Simulation summary

Q: What does r2SCAN meta-GGA give for LaNaTa2O7 (I-4m2)?
A: The volume is 14.7 Å³ per atom.